Computed values

Q: What does Stillinger-Weber (force field) give for rhombohedral mercury zinc sulfide (Hg4ZnS5) (space group R3m)?
A: The mean atomic volume is 23.9 Å³ per atom.